First-principles data

rutile TiO2 with 1 Ge for Ti in 8 formula units, (110) film clamped to the lattice of IrO2, space group Cm, the ideal rutile cell's axes a ≤ b by r2SCAN+rVV10 (remark: not checked against measurements; for one orientation of the dopants; undoped rutile TiO2 comes out much too soft; includes local shifts around the defects) -> mean polar displacement Δ_Ti along a 0.005 Å, average b-axis polar displacement of titanium atoms 0.005 Å, mean Ti polar displacement ⟨uc⟩ 0.146 Å
amorphous SiO₂ surface at a coverage of 4.1 OH per nm², N atom (in C6H20AlN3; bonded to H, 2 C and Al; donating an H bond to O) of reacted Al(NMe2)3 (turned into C6H20AlN3 (with H2 from the slab, on O)), θ = 0.69 nm⁻² by r2SCAN on r2SCAN+rVV10 geometries (remark: one small patch, and a learned potential made the glass; the surface is metastable, as it has a lower form; other products may be lower) -> atoms-in-molecules (AIM) charge on N in the ground state -1.40 e, N Bader charge (core-hole state, incl. hole charge) -1.29 e, extra electrons in the adsorbate's Bader volumes with the core hole relative to the ground state (overestimate of charge transfer) 0.11